Calculated properties

Task: estimate the r²SCAN+rVV10 result for the band of the Hf-O stretch of OH bonded to Hf (the lower in wavenumber of 2 such; one mode per cell) at the reacting site after the step Hf-O-H* + SiCl4 → Hf-O-SiCl3* + HCl (earlier: HfCl4 binds at O-H and loses Cl as HCl, then H2O replaces the grafted group's Cl with OH, releasing HCl (three times)) on α-cristobalite SiO2(101) with 4.9 single silanols per nm² (1.6 nm² cell) (remark: such values missed their lab check in r2SCAN+rVV10; the product may have lower forms).
Answer: harmonic vibrational frequency 564 cm^-1 and harmonic wavenumber with deuterium substituted for hydrogen 538 cm^-1

Task: estimate the r²SCAN result for the complex formed by an interstitial H atom and substitutional Ti on the Si site in beta-silicon nitride (charge -1, Cs symmetry, local vibrational mode: the 5th highest of 8, mostly of atoms other than the defect's H) (remark: may lie within the host's longitudinal optical band).
Answer: harmonic frequency 1148 cm^-1

Q: What does GGA-PBEsol give for the band of the symmetric Si-Cl stretch of Cl bonded to Si (one mode per cell) at the reacting site after the step SiH2Cl2(g) → SiHCl2* + H* (at neighbouring atoms of two dimers in one row (bare Ge and bare Ge)) on clean Si(001)-2×1 (2.4 nm² cell) (remark: the product may have lower forms)?
A: The harmonic vibrational frequency is 505 cm^-1.

Q: What does rev-vdW-DF2 give for the band of the O-H stretch of hydrogen-bonded OH bonded to Ge (one mode per cell) at the reacting site after the step O-H* + Hf(NMe2)4 → O-Hf(NMe2)3* + HNMe2 on Ge(100)-(2×1) surface made up of H–Ge–Ge–OH dimers with all OH groups on one side of the row (1.3 nm² cell) (remark: the product may have lower forms)?
A: The harmonic vibrational frequency is 3065 cm^-1.

Q: What does PBEsol at r²SCAN's lattice give for the complex formed by an interstitial H atom and substitutional Al on the Hf site in HfZrO₄ (HZO) [Pc] (polar orthorhombic phase, Hf and Zr in alternate (001) planes, charge -2, C1 symmetry, local vibrational mode: the 2nd highest of 3)?
A: The harmonic frequency calculated in the 96-atom host supercell with one k-point is 1153 cm^-1.

Task: estimate the RPBE at r²SCAN's lattice result for the complex formed by an interstitial H atom and substitutional Ca on the Al site in α-alumina (charge +1, C1 symmetry, local vibrational mode: the 2nd highest of 3, a bend or wag of H across its bond to O).
Answer: harmonic frequency 1371 cm^-1

Q: What does RPBE at r²SCAN's lattice give for Cl on C's site next to interstitial H in 4H-SiC [P63mc] (4H polytype, charge 0, Cs symmetry, local vibrational mode: the 3rd highest of 3, a bend or wag of H across its bond to Si)?
A: The harmonic frequency is 1388 cm^-1.

Q: What does r²SCAN+rVV10 give for the band of the skeletal bend at Hf bonded to five O (mixed with the Hf-O stretch of O bonded to two Hf; skeletal bend at Hf bonded to seven O; the higher in wavenumber of 2 such; one mode per cell) at the reacting site after the step O-H* + Hf(OMe)4 → O-Hf(OMe)3* + MeOH on hydroxylated m-HfO₂(-111) (2.3 terminal OH and 2.3 μ-OH per nm²) (1.3 nm² cell) (remark: such values missed their lab check in r2SCAN+rVV10; the product may have lower forms)?
A: The harmonic vibrational frequency is 547 cm^-1 and the harmonic wavenumber with deuterium substituted for hydrogen is 534 cm^-1.